Task: estimate the LAK result for δ′-NbN (space group P63/mmc) (-0.8% uniaxial strain along [1-100]).
Answer: calculated E_gap 0.00 eV
Measurements on unstrained NbN (phase not stated) find a band gap of 0 eV (a metal, no gap).

Q: What does PW91 give for TaNbAl6 (space group No. 123)?
A: The calculated E_gap is 0.00 eV.

Q: What does HSE06@PBE give for La2SSe2 (space group No. 187) ((10-10) plane strained biaxially by +2.4%)?
A: The calculated E_gap is 2.01 eV.

Q: What does LAK give for BaCrSb2 (space group No. 139) (pressurized to 6 GPa)?
A: The calculated E_gap is 0.00 eV.

Q: What does r2SCAN+D3(BJ) give for InGaPAs (space group Pm) (+2.4% biaxial strain in the (100) plane)?
A: The calculated E_gap is 0.75 eV.

Task: estimate the PBE result for Sc3Ga2N5 (space group No. 71).
Answer: calculated E_gap 1.02 eV

Task: estimate the PBEsol result for Pb2TiSnO6 (space group No. 107) ((001) plane strained biaxially by -1.5%).
Answer: calculated E_gap 2.39 eV

Task: estimate the HSE06@PBE result for tetragonal perovskite KNbO3 (+1% [100] uniaxial strain).
Answer: calculated E_gap 3.45 eV